DFT results

Mo on Ti's site at the top of the slip by 1/3[-12-10] on (10-10) in Ti (P63/mmc) was studied in DFT-r2SCAN (remark: this method probably overstates the magnetism), where its distance from Mo to its nearest atom (on the site nearest the fault plane) equals 2.55 Å and its distance from Mo to its nearest atom (far from the fault) equals 2.725 Å.